Computed values

[LDA] InFeMn2 in F-43m, constrained to the Mn2FeAl lattice: D(E) averaged from about 0.2 eV below to about 0.2 eV above EF = 1.676 states/eV per atom, average Fermi velocity = 1.145 10⁵ m/s, spin polarization near EF = 3.05 %, maximum local spin moment = 2.443 μB
[r2SCAN] Mg2B in R-3m: D(E) averaged from about 0.2 eV below to about 0.2 eV above EF = 0.294 states/eV per atom, unscreened plasma energy averaged over polarisation directions = 5.894 eV, Drude plasma frequency for light polarized in the basal plane = 6.236 eV, c-axis Drude plasma frequency = 5.144 eV, ρ × λ (directional average) = 13.65 10⁻¹⁶ Ω m², ρλ perpendicular to the c-axis = 12.64 10⁻¹⁶ Ω m²
[SOGGA] hexagonal YSi2, +1.6% uniaxial deformation along [0001], cell otherwise fixed: D(E) averaged from about 0.2 eV below to about 0.2 eV above EF = 0.576 states/eV per atom, average Fermi velocity = 7.018 10⁵ m/s, strain energy Es = 2.195 meV atom⁻¹, uniaxial stress σ (positive in tension) = 2.207 GPa
[HSE06] Rb in I4/mmm: D(E) averaged from about 0.2 eV below to about 0.2 eV above EF = 0.761 states/eV per atom, average Fermi velocity = 8.953 10⁵ m/s
[r2SCAN] GaZnScHf in F-43m: D(E) averaged from about 0.2 eV below to about 0.2 eV above EF = 0.422 states/eV per atom, average Fermi velocity = 3.388 10⁵ m/s
[r2SCAN] CuAl2-type Ta2Ni in I4/mcm, +2% biaxial strain in the (100) plane: D(E) averaged from about 0.2 eV below to about 0.2 eV above EF = 0.864 states/eV per atom, strain energy Es = 13.60 meV atom⁻¹, mean in-plane stress (negative in compression) = 6.847 GPa
[HISS] D022-type AlNi3 (remark: doubtful: it relaxed to a cell whose proportions differ from the given one's by over 8%): D(E) averaged from about 0.2 eV below to about 0.2 eV above EF = 0.368 states/eV per atom, average Fermi velocity = 5.609 10⁵ m/s
[HSEsol+SOC] AlRu7 in P-6m2: D(E) averaged from about 0.2 eV below to about 0.2 eV above EF = 0.596 states/eV per atom